First-principles data

Task: estimate the SevenNet-0 (machine-learned potential) result for Ba3Sc2O5F2 in I4/mmm.
Answer: softest optical mode frequency at q = 0 (negative if unstable) 38.68 cm⁻¹

Task: estimate the PET-OMat-S (machine-learned potential) result for La₂RhZn in P4/mmm.
Answer: softest optical mode frequency at q = 0 (negative if unstable) 45.59 cm⁻¹